compound & functional & remark & result \\
\hline
homogeneous gas reaction in which Rh(CH$_2$CHCH$_2$)(CO) oxidatively adds NH$_3$ to afford RhH(CH$_2$CHCH$_2$)(NH$_2$)(CO) & ωB97M-V//ωB97X-D3(BJ) & this method missed its lab check on transition metals' reaction enthalpies & ΔH of reaction at 298 K 10.1 kJ/mol; reaction Gibbs free energy (T = 100 °C, p = 1 bar) 66.8 kJ/mol; reaction Gibbs free energy (T = 200 °C, p = 1 bar) 81.8 kJ/mol; reaction Gibbs free energy (T = 300 °C, p = 1 bar) 96.5 kJ/mol; reaction Gibbs free energy (T = 400 °C, p = 1 bar) 111.0 kJ/mol \\
the gas-phase protolysis HfF4 + HCOOH → Hf(HCOO)F3 + HF & CCSD(T)//ωB97X-D3(BJ) & the same calculation in ωB97M-V missed its lab check on transition metals' reaction enthalpies & ΔH of reaction at 298 K 0.8 kJ/mol \\
gas-phase reaction WBr5 + SiH4 → WHBr4 + SiH3Br & PBE0-D3(BJ) & not checked against measurements; spin-orbit coupling is treated only roughly & enthalpy change of the reaction at 298 K 3.2 kJ/mol; ΔS$_{rxn}$ at 298 K and 1 bar 32 J/(mol K) \\
the gas-phase reaction Sn(NEt2)2 → Sn(NHEt)(NEt2) + C2H4 & CCSD(T)//PBE0-D3(BJ) & not checked against measurements & enthalpy change of the reaction at 298 K 59.2 kJ/mol \\